DFT results

| compound | symmetry | case | method | result |
|---|---|---|---|---|
| MgAlSbTe | Pmn21 | wavelength: 355, thickness: 2000, diameter: 80, bias: 5, gap: HSE06, bands: semilocal | HSE06, with r2SCAN's spin-orbit correction | calculated band gap in the photodiode 2.18 eV |
| Pd2PtZnAl2 | Pmc21 | - | r2SCAN meta-GGA | net magnetic moment 0.0 μB per atom |
| OsBeSi | I4mm | - | r2SCAN+rVV10 | bulk modulus 259 GPa |
| Pd6Zn5 | I4/mmm | - | r2SCAN meta-GGA | net magnetic moment 0.0 μB per atom |
| YGaAl(10-14) | P63/mmc | - | DFT (PBEsol) | work function 3.6 eV |
| BaPtP2O7 | C2/c | - | the Bethe-Salpeter equation (on r2SCAN's bands) | binding energy of the lowest singlet exciton by the Bethe-Salpeter equation 2.470 eV; height of the first bright exciton above the lowest singlet 1905 meV; separation of the lowest singlet from the first that isn't dark 1905 meV; total oscillator strength of the first bright exciton 0.38 per nm³; best-polarised oscillator strength of the first bright exciton 1.1 per nm³; height of the lowest singlet exciton above the lowest triplet 803.1 meV |
| La4Al3 | P6/mmm | - | r2SCAN meta-GGA | volume 28 Å³ per atom |
| NiRu(BO3)2 | R-3 | temperature: 300 | r2SCAN+U | share of the heat-carrying phonons' scattering that is by four-phonon collisions at 300 K by the Boltzmann equation in r2SCAN+U 3.2 %; free path beyond which half of the heat is carried at 300 K by the Boltzmann equation in r2SCAN+U 46.1 nm; rise in the lattice thermal conductivity in r2SCAN+U at 300 K with one isotope of each element 2.7 % |
| LiMg4Ru2H13 | P63/mmc | - | HSE06 hybrid DFT | calculated least direct gap 4.53 eV; calculated band gap with spin-orbit coupling 4.49 eV |
| zinc pertechnetate | P-3 | - | HSE06 hybrid DFT | calculated band gap 4.4 eV |
| CaBiTe4 | P-3m1 | temperature: 600, bands: hse06, carriers: holes, doping: 19 | r2SCAN's bands fitted to HSE06's (with spin-orbit coupling) | band gap of the bands used, in HSE06 with spin-orbit coupling 0.38 eV |
| Pb2PoTe | R-3m | temperature: 300, bands: hse06, carriers: holes, doping: 19 | perturbation theory (r2SCAN) | electronic permittivity, as AMSET was given it 28.3 |